Calculated properties

compound, symmetry, system, functional, result
L12 AgCu3, Pm-3m, "(1 1 0) slab, terminated by 2 Cu over CuAg and, on the other side, terminated by CuAg over 2 Cu", DFT (r2SCAN), mean E_surf 1.49 J/m2; mean direction-averaged surface stress (tensile positive) 1.3 N/m
Mn12Dy, I-4m2, "(1 0 1) slab, terminated by a half-occupied layer of Mn over DyMn2 and, on the other side, terminated by a half-occupied layer of Mn over Mn and 2 Mn", DFT (r2SCAN), mean E_surf 1.72 J/m2; mean direction-averaged surface stress (tensile positive) 0.6 N/m
L10 CoPt, P4/mmm, "(100) surface, ending in Co over Pt and, on the other side, ending in Pt over Co", DFT (r2SCAN), mean E_surf 2.12 J/m2; mean direction-averaged surface stress (tensile positive) 0.5 N/m
Nb3Sc2Si4, Pnma, "(1 0 0) slab, terminated by Si over 4 Sc and, on the other side, terminated by Nb3Si2 over Si", DFT (r2SCAN), mean E_surf 2.31 J/m2; mean direction-averaged surface stress (tensile positive) 1.8 N/m
RbMgCO3F, P-62m, "(11-20) slab, terminated by 2 Rb over 2 O and, on the other side, terminated by MgF over Mg2OF2", DFT (r2SCAN), mean E_surf 0.55 J/m2; mean direction-averaged surface stress (tensile positive) 1.2 N/m
Fe2Se3S, Pm, "(1 1 0) slab, terminated by 2 Se over 2 Fe and, on the other side, terminated by SeS over 2 Fe", DFT (r2SCAN), mean E_surf 0.81 J/m2; mean direction-averaged surface stress (tensile positive) 0.4 N/m
Ga2FeHf6, P-62m, "(11-20) slab, terminated by 2 Hf over FeGa2 and, on the other side, terminated by Hf over 2 Hf", DFT (r2SCAN), mean E_surf 1.85 J/m2; mean direction-averaged surface stress (tensile positive) 1.3 N/m
In4Ir4Sr3, I-43m, "(1 0 0) slab, terminated by 3 Sr over 2 Ir and, on the other side, terminated by 2 Ir over 2 In", DFT (r2SCAN), mean E_surf 1.24 J/m2; mean direction-averaged surface stress (tensile positive) 0.4 N/m
Al3InAs4, P-43m, "(1 0 0) slab, terminated by In (out of InAl) over 2 As and, on the other side, terminated by Al (out of InAl) over 2 As", DFT (r2SCAN), mean E_surf 1.03 J/m2; unoccupied surface-state depth (Ec − Ess) 0.64 eV; mean direction-averaged surface stress (tensile positive) 0.0 N/m
Zn3Mg, R-3m, "(10-11) slab, terminated by Zn over 2 Zn, Zn and 2 Zn and, on the other side, terminated by Mg over Zn", DFT (r2SCAN), mean E_surf 0.92 J/m2; mean direction-averaged surface stress (tensile positive) 1.9 N/m
NiCo3, Pm-3m, "(1 1 0) slab, terminated by 2 Co over CoNi and, on the other side, terminated by CoNi over 2 Co", DFT (r2SCAN), mean E_surf 2.68 J/m2; mean direction-averaged surface stress (tensile positive) 1.5 N/m
SnBi4Te7, P-3m1, "(0001) slab, terminated by Te over Bi, Te and Sn and, on the other side, terminated by Te over Bi, Te and Bi", r²SCAN+rVV10, mean E_surf 0.16 J/m2; work of cleavage 19.6 meV/Å²; mean direction-averaged surface stress (tensile positive) 0.2 N/m
SnMnCo2, Fm-3m, "(1 0 0) slab, terminated by 2 Co over MnSn and, on the other side, terminated by MnSn over 2 Co", DFT (r2SCAN), mean E_surf 1.90 J/m2; mean direction-averaged surface stress (tensile positive) 2.3 N/m
YBO3, Cmcm, "(1 0 0) slab, terminated by YBO3 over O and, on the other side, terminated by O over B", DFT (r2SCAN), mean E_surf 0.81 J/m2; position of filled surface states above the valence band edge 0.28 eV; unoccupied surface-state depth (Ec − Ess) 0.23 eV; mean direction-averaged surface stress (tensile positive) 0.5 N/m
Ga2NiLa6, P-62m, "(11-20) slab, terminated by La over NiGa2 and, on the other side, terminated by 2 La over La", DFT (r2SCAN), mean E_surf 0.84 J/m2; mean direction-averaged surface stress (tensile positive) 0.8 N/m
Ga7ScN8, Cm, "(0 0 1) slab, terminated by Ga2N2 over Ga2N2 and ScGaN2 and, on the other side, terminated by Ga2N2 over ScGaN2", DFT (r2SCAN), mean E_surf 1.76 J/m2; position of filled surface states above the valence band edge 0.33 eV; unoccupied surface-state depth (Ec − Ess) 0.20 eV; mean direction-averaged surface stress (tensile positive) -1.5 N/m
Co2FeGe2, Pmma, "(1 0 0) slab, terminated by FeCo over CoGe2 and, on the other side, terminated by CoGe2 over FeCo", DFT (r2SCAN), mean E_surf 1.85 J/m2; mean direction-averaged surface stress (tensile positive) 0.2 N/m
SrAl2H2, P-3m1, "(10-11) surface, ending in H over H and, on the other side, ending in Al over Sr", DFT (r2SCAN), mean E_surf 0.85 J/m2; mean direction-averaged surface stress (tensile positive) 0.7 N/m
In3Ca7O2, Cmmm, "(0 0 1) slab, terminated by Ca5O2 over Ca2In3 and, on the other side, terminated by Ca2In3 over Ca5O2", DFT (r2SCAN), mean E_surf 0.84 J/m2; mean direction-averaged surface stress (tensile positive) 0.3 N/m
Ho2CuGe6, Amm2, "(001) surface, ending in 2 Ge over Cu and, on the other side, ending in 2 Ge over Ho", DFT (r2SCAN), mean E_surf 1.30 J/m2; mean direction-averaged surface stress (tensile positive) 3.4 N/m
Nb2Te3, C2/m, "(4 0 -1) slab, terminated by Te over Nb, Te, Te and Nb and, on the other side, terminated by Te over Te, Nb, Te and Nb", r²SCAN+rVV10, mean E_surf 0.55 J/m2; mean direction-averaged surface stress (tensile positive) 1.0 N/m
Pd2BiO4, P-1, "(0 0 1) slab, terminated by Pd over BiO and, on the other side, terminated by BiO over O", DFT (r2SCAN), mean E_surf 1.16 J/m2; mean direction-averaged surface stress (tensile positive) 1.3 N/m
Cu9BaGe4, I4/mcm, "(1 1 0) slab, terminated by Ba over CuGe and, on the other side, terminated by CuGe over 2 Cu", DFT (r2SCAN), mean E_surf 1.22 J/m2; mean direction-averaged surface stress (tensile positive) 1.0 N/m
Zn2Ag2F7, Fd-3m, "(1 0 0) slab, terminated by Ag (out of Ag2Zn2) over 4 F (out of 5 F) and F and, on the other side, terminated by F (out of 5 F) over F, AgZn2 (out of Ag2Zn2) and F", DFT (r2SCAN), mean E_surf 0.63 J/m2; mean direction-averaged surface stress (tensile positive) 0.4 N/m